Calculated properties

chalcopyrite AgGaS2 (I-42d) was studied in GGA-PBEsol, where its E_f equals -0.52 eV per atom. When AgGaS2 (I-42d) is measured, the formation enthalpy is -302.8 kJ/mol (298 K, EMF).

Within r²SCAN, Cr2Ge5Ti4 (Ibam, No. 72) is found to have a shear modulus of 93 GPa and an elastic modulus (E) of 221 GPa.